Simulation summary

Si, Te on a lattice site paired with C on a lattice site, charge 0, C3v symmetry, local vibrational mode: the only one, 2-fold degenerate; DFT (r2SCAN); share of the mode's kinetic energy (on the defect's C): 0.81; share of the mode's kinetic energy (on a Si 1.87 Å from the defect's C, the higher in share of 2 such): 0.07; share of the mode's kinetic energy (on a Si 1.87 Å from the defect's C, the lower in share of 2 such): 0.07; share of the mode's kinetic energy (on a Si 1.88 Å from the defect's C): 0.06
clean W(110) surface, surface W atom (bonded to 10 W, and to N and Si of the adsorbate; 0.1 Å above the adsorbate-free surface's top heavy atom) beside reacted SiH3(NiPr2) (split into C6H16NSi (on W) and H (on W)), at a coverage of 0.88/nm²; PBEsol ΔSCF on r²SCAN+rVV10 geometries (remark: its lab check passed, but had no case like this; other products may be lower); core-level W 4f7/2 binding energy (from the Fermi level, calibrated to one measured line): 31.30 eV; core-level W 4f7/2 binding-energy shift (relative to the substrate's own line): -0.09 eV
a-SiO2 (4.1 OH/nm²), C atom (in C3H7Cl2Si; bonded to 2 H, C and Si) of the adsorbed product of the step O-H* + Si(nPr)Cl3 → O-Si(nPr)Cl2* + HCl, at a coverage of 0.69/nm²; r²SCAN ΔSCF on r²SCAN+rVV10 geometries (remark: its lab check passed, but had no case like this; one small patch, and a learned potential made the glass; the surface is metastable, as it has a lower form; the product may have lower forms); core-level C 1s binding energy (from the vacuum level of the adsorbate-free surface, calibrated to one measured line): 290.08 eV
one Pb atom on free-standing monolayer 1H-WS2 with a vacancy of one W and three of its S neighbours (cut from the upper face); RPBE on r²SCAN+rVV10 geometries (remark: not checked against measurements; leaving the opening costs more); barrier to pass through the sheet from where it lands (from above): 1.74 eV; barrier to pass through the sheet from where it lands (from below): 1.89 eV